Simulation summary

## vanadium dioxide (space group Pnma, no. 62)
r²SCAN+U results
valence band effective density of states N_v at 300 K: 2e+20 cm^-3
splitting between the top valence band and the next same-spin band: 0.00 eV
energy spacing ΔE between the α- and β-spin valence-band tops: 1.48 eV

## SrRh2Bi2 (space group P21/m)
r2SCAN results
D(E_F) with spin-orbit interaction: 0.60 per eV per atom

## KI₄ (potassium iodide) (space group P1, no. 1)
r²SCAN+rVV10 results
density of electronic states at ε_F: 0.15 per eV per atom

## Fr₂LiMnH₆ (francium lithium manganese hydride) (space group P3̄m1, no. 164)
r2SCAN results
avg. Bader charge (Fr): 0.81 e
avg. Bader charge (Li): 0.87 e
avg. Bader charge (Mn): 0.92 e
avg. Bader charge (H): -0.57 e

## FeKH₄P₄O₁₄ (space group P1̄, no. 2)
r²SCAN+U+rVV10 results
electric field gradient (EFG) V_zz at potassium nuclei: -3.45 ×10²¹ V/m²
potassium electric field gradient (EFG) asymmetry parameter: 0.12
K NQCC (absolute value): 5.04 MHz
frequency of the uppermost K NQR line: 2.52 MHz
electric field gradient (EFG) V_zz at iron nuclei: 1.94 ×10²¹ V/m²
iron electric field gradient (EFG) asymmetry parameter: 0.55

## ThLiNS (space group P4/nmm, no. 129)
r2SCAN results
Th 6d electron count per atom (filled states): 1.9
occupied Th 6d band center relative to the valence band maximum: -2.92 eV
Th 5f electron count per atom (filled states): 0.7
occupied Th 5f band center relative to the valence band maximum: -1.33 eV
N 2p electron count per atom (filled states): 3.8
occupied N 2p band center relative to the valence band maximum: -1.62 eV

## C₄H₈N₂O (space group P2₁/c, no. 14)
r²SCAN+rVV10 results
C 2p electron count per atom (filled states): 2.7
occupied C 2p band center relative to the valence band maximum: -5.66 eV
H 1s electron count per atom (filled states): 0.7
occupied H 1s band center relative to the valence band maximum: -5.75 eV
O 2p electron count per atom (filled states): 4.7
occupied O 2p band center relative to the valence band maximum: -3.22 eV

## intermetallic Ti₂Pd₃In₂ (space group R3̄m, no. 166)
r2SCAN results
electric field gradient (EFG) V_zz at titanium nuclei: 3.59 ×10²¹ V/m²
titanium electric field gradient (EFG) asymmetry parameter: 0.00
Ti NQCC (absolute value): 21.4 MHz
frequency of the uppermost Ti NQR line: 4.59 MHz
electric field gradient (EFG) V_zz at indium nuclei: -5.48 ×10²¹ V/m²
indium electric field gradient (EFG) asymmetry parameter: 0.00

## Li₃GaAl₂O₆ (lithium gallium aluminum oxide) (space group C2/m, no. 12)
r2SCAN results
avg. Bader charge (Li): 0.90 e
avg. Bader charge (Ga): 1.96 e
avg. Bader charge (Al): 2.58 e
avg. Bader charge (O): -1.64 e

## InCl (space group Cmcm)
r²SCAN+rVV10 results
bulk modulus K: 21 GPa

## Ba₃CaRh₂O₉ (barium calcium rhodium oxide) (space group C2/c, no. 15)
r2SCAN results
bulk resistivity times mean free path along the axis where the product is largest: 127 ×10⁻¹⁶ Ω m²
spin polarization of the current: -100 %

## NiPd6Sn (space group P4/mmm)
r2SCAN results
average atomic basin volume of nickel from Bader analysis: 11.4 Å³
average atomic basin volume of palladium from Bader analysis: 15.7 Å³
average atomic basin volume of tin from Bader analysis: 15.2 Å³